Simulation summary

As1 Nb1 Zr1 in I4/mmm (biaxial ε$_∥$ = +0.8%, (001) plane) was studied in r²SCAN, where its lowest Γ-point phonon frequency excluding acoustic modes (imaginary reported as negative) equals 108.6 cm⁻¹.
Within r²SCAN, Bi2 O7 Te2 in C2/m (-1% uniaxial strain parallel to [100]) (remark: without LO-TO splitting) is found to have a maximum zone-center phonon frequency (no LO-TO splitting) of 716 cm⁻¹.
Ca1 H4 K1 Rb1 in I4mm was studied in DFT-LDA, where its Θ$_D$ (elastic) equals 324.4 K.
Ba$_2$AlNbO$_6$ (barium aluminum niobate) in Fm-3m was studied in vdW-DF3-opt1, where its average volume per atom equals 12.6 Å³ per atom.
Within r²SCAN, In1 Ni2 Pd1 in P4/mmm is found to have a ΔH$_f$ of -0.16 eV/atom.
Ta3W2Ru in Cmm2 was studied in GGA-PBEsol, where its longitudinal wave speed c$_L$ in a polycrystal equals 4.775 km s⁻¹, its polycrystalline transverse sound velocity equals 2.390 km s⁻¹ and its Θ$_D$ (elastic) equals 315.5 K.
Mo1 Ni1 O3 in R-3 (biaxial ε$_∥$ = +2%, (0001) plane) was studied in rVV10, where its mean density of states in a window of roughly ±0.2 eV centred on E$_F$ equals 0.417 states/eV per atom, its spin polarisation near the Fermi level equals 33.86 % and its maximum spin magnetic moment on a single atom equals 1.186 μB.
Nb1 Si2 Ti2 in P4/mbm (-3% uniaxial strain parallel to [110]) was studied in HSE, where its average volume per atom equals 15.0 Å³ per atom.
Within r²SCAN, Pt1 Ta1 in Pmma (-2% uniaxial strain parallel to [001]) is found to have a lattice parameter a of 4.678 Å, a b of 2.801 Å, a unit cell dimension c of 4.900 Å, a volumetric mass density of 19.45 g cm⁻³, a nearest-neighbor distance averaged over all atoms of 2.801 Å and a min. Ta–1NN distance of 2.801 Å.
Within r²SCAN, Al2 In2 P3 Sb1 in Pmm2 (remark: doubtful) is found to have a hole conductivity effective mass (directional harmonic mean) of 0.358 m₀.
Ge3Si in Pmma (+3% biaxial strain in the (010) plane) was studied in GGA-PBEsol, where its lowest Γ-point phonon frequency excluding acoustic modes (imaginary reported as negative) equals 65.74 cm⁻¹.
Be2 Hg1 Se4 Zn1 in Cm was studied in HSE, where its lowest Γ-point phonon frequency excluding acoustic modes (imaginary reported as negative) equals 33.52 cm⁻¹.